Simulation summary

compound  case  method  remark  result
amorphous In-Zn oxide (In:Zn = 1:3)  Zn atom (bonded to 4 O; 3.47 Å from the defect) at interstitial H (charge +1; as a hydroxyl; nearest metals Zn at 2.3 Å, Zn at 2.4 Å, Zn at 2.5 Å, Zn at 2.8 Å and In at 3.3 Å)  HSE06 on r2SCAN geometries  such values missed their lab check; a learned potential made the glass; includes a lasting rearrangement of the glass  ⁶⁷Zn quadrupole coupling constant (C_Q) 26.4 MHz
amorphous In-Ga-Zn-O (In:Ga:Zn = 2:1:2)  Zn atom (bonded to 4 O; 2.45 Å from the defect) at an O vacancy (charge +2; the missing O was bonded to 1 In and 3 Zn; nearest metals Zn at 1.9 Å, Zn at 2.4 Å, Zn at 2.4 Å, In at 2.6 Å and Zn at 3.1 Å)  r2SCAN  such values missed their lab check; a learned potential made the glass  ⁶⁷Zn quadrupole coupling constant (C_Q) -19.8 MHz; EFG asymmetry parameter η 0.69
amorphous In-Zn oxide (In:Zn = 5:1)  Zn atom (bonded to 5 O; 3.97 Å from the defect) at interstitial H (charge +1; as a hydroxyl; nearest metals Zn at 2.3 Å, Zn at 2.3 Å, In at 2.5 Å, In at 2.6 Å and In at 2.7 Å)  r2SCAN  such values missed their lab check; a learned potential made the glass  ⁶⁷Zn quadrupole coupling constant (C_Q) -20.6 MHz; EFG asymmetry parameter η 0.25
amorphous InGaZnO4 (cooled at 270 K/ps)  Zn atom (bonded to 4 O and 1 H; to 4 O without the defect; 1.88 Å from the defect) at an O vacancy with one H 2.1 Å away (charge -1; as H on metal; the missing O was bonded to 1 Ga and 3 Zn; the metals nearest to the vacant site are Ga at 1.7 Å, Zn at 1.8 Å, Zn at 2.0 Å, Zn at 2.6 Å and Zn at 2.7 Å)  HSE06 on r2SCAN geometries  such values missed their lab check; a learned potential made the glass; it may ionize in a larger cell; metals trap two of the electrons, and in HSE06 such forms are almost never as stable as charge +1; includes a lasting rearrangement of the glass  ⁶⁷Zn quadrupole coupling constant (C_Q) -21.9 MHz
amorphous In-Ga-Zn-O (In:Ga:Zn = 1:4:1)  Zn atom (bonded to 4 O; 3.61 Å from the defect) at an O vacancy holding two H (charge 0; as two H on metals; the missing O was bonded to 2 Ga and 1 Zn; nearest metals Ga at 1.8 Å, Ga at 2.4 Å, Zn at 2.6 Å, Ga at 3.0 Å and Ga at 3.6 Å)  HSE06 on r2SCAN geometries  such values missed their lab check; a learned potential made the glass; includes a lasting rearrangement of the glass  ⁶⁷Zn quadrupole coupling constant (C_Q) -22.3 MHz
amorphous In-Zn oxide (In:Zn = 1:1)  Zn atom (bonded to 4 O; 2.96 Å from the defect) at interstitial H (charge +1; as a hydroxyl; nearest metals Zn at 2.3 Å, Zn at 2.3 Å, Zn at 2.6 Å, Zn at 2.9 Å and In at 3.0 Å)  r2SCAN  such values missed their lab check; a learned potential made the glass  ⁶⁷Zn quadrupole coupling constant (C_Q) 22.1 MHz; EFG asymmetry parameter η 0.41
gallium zinc oxide (amorphous, 5 Ga per 1 Zn)  Zn atom (bonded to 4 O; 3.21 Å from the defect) at interstitial H (charge -1; as a hydroxyl; nearest metals Ga at 2.4 Å, Ga at 2.6 Å, Zn at 2.7 Å, Ga at 3.0 Å and Ga at 3.2 Å)  r2SCAN  such values missed their lab check; a learned potential made the glass; metals trap two of the electrons; includes a lasting rearrangement of the glass  ⁶⁷Zn quadrupole coupling constant (C_Q) -23.0 MHz; EFG asymmetry parameter η 0.44
amorphous In-Ga-Zn oxide (In:Ga:Zn = 5:1:3)  Zn atom (bonded to 4 O at 1.93 to 2.03 Å), defect-free, quenched sample 6  LAK on r2SCAN geometries  such values missed their lab check; a learned potential made the glass  ⁶⁷Zn quadrupole coupling constant (C_Q) -13.7 MHz
gallium zinc oxide (amorphous, 1 Ga per 2 Zn)  Zn atom (bonded to 4 O; 3.87 Å from the defect) at interstitial H (charge +1; as a hydroxyl; nearest metals Zn at 2.4 Å, Zn at 2.5 Å, Ga at 2.6 Å, Zn at 2.7 Å and Ga at 3.4 Å)  LAK on r2SCAN geometries  such values missed their lab check; a learned potential made the glass; includes a lasting rearrangement of the glass  ⁶⁷Zn quadrupole coupling constant (C_Q) 32.3 MHz
gallium zinc oxide (amorphous, 2 Ga per 1 Zn)  Zn atom (bonded to 4 O at 1.90 to 2.09 Å), quenched structure 4, no defects  LAK on r2SCAN geometries  such values missed their lab check; a learned potential made the glass  ⁶⁷Zn quadrupole coupling constant (C_Q) -21.0 MHz
amorphous In-Ga-Zn-O (In:Ga:Zn = 2:1:3)  Zn atom (bonded to 4 O; 2.47 Å from the defect) at an O vacancy (charge 0; the missing O was bonded to 2 In and 2 Zn; nearest metals In at 1.6 Å, Zn at 1.8 Å, In at 2.3 Å, Zn at 2.5 Å and Zn at 3.4 Å)  LAK on r2SCAN geometries  such values missed their lab check; a learned potential made the glass  ⁶⁷Zn quadrupole coupling constant (C_Q) 30.4 MHz
amorphous In-Ga-Zn-O (In:Ga:Zn = 10:1:1)  Zn atom (bonded to 4 O; 3.94 Å from the defect) at interstitial H (charge -1; as a hydroxyl; nearest metals In at 2.4 Å, In at 2.7 Å, In at 2.8 Å, Ga at 2.9 Å and In at 3.4 Å)  r2SCAN  such values missed their lab check; a learned potential made the glass; the structure isn't a minimum in HSE06; it may ionize in a larger cell; metals trap two of the electrons, and in HSE06 such forms are almost never as stable as charge +1; includes a lasting rearrangement of the glass  ⁶⁷Zn quadrupole coupling constant (C_Q) 28.3 MHz; EFG asymmetry parameter η 0.23
amorphous In-Ga-Zn-O (In:Ga:Zn = 1:2:1)  Zn atom (bonded to 4 O; 3.82 Å from the defect) at interstitial H (charge +1; as a hydroxyl; nearest metals Ga at 2.5 Å, In at 2.7 Å, In at 3.0 Å, Zn at 3.0 Å and Ga at 3.1 Å)  LAK on r2SCAN geometries  such values missed their lab check; a learned potential made the glass  ⁶⁷Zn quadrupole coupling constant (C_Q) -22.7 MHz
gallium zinc oxide (amorphous, 1 Ga per 5 Zn)  Zn atom (bonded to 4 O; 2.62 Å from the defect) at an O vacancy holding one H (charge +1; as H on metal; the missing O was bonded to 1 Ga and 3 Zn; nearest metals Ga at 1.8 Å, Zn at 2.1 Å, Zn at 2.6 Å, Zn at 2.8 Å and Ga at 3.2 Å)  r2SCAN  such values missed their lab check; a learned potential made the glass  ⁶⁷Zn quadrupole coupling constant (C_Q) 33.6 MHz; EFG asymmetry parameter η 0.23
amorphous In-Ga-Zn-O (In:Ga:Zn = 1:3:6)  Zn atom (bonded to 4 O at 1.93 to 2.02 Å), quenched structure 6, no defects  r2SCAN with semicore states  such values missed their lab check; a learned potential made the glass; the sign means little, as η is near 1  ⁶⁷Zn quadrupole coupling constant (C_Q) 16.0 MHz
amorphous In-Zn oxide (In:Zn = 1:2)  Zn atom (bonded to 4 O; to 5 O without the defect; 2.21 Å from the defect) at an O vacancy (charge +2; the missing O was bonded to 1 In and 3 Zn; nearest metals Zn at 1.6 Å, Zn at 2.2 Å, Zn at 2.2 Å, In at 3.2 Å and In at 3.3 Å)  HSE06 on r2SCAN geometries  such values missed their lab check; a learned potential made the glass; includes a lasting rearrangement of the glass  ⁶⁷Zn quadrupole coupling constant (C_Q) 16.6 MHz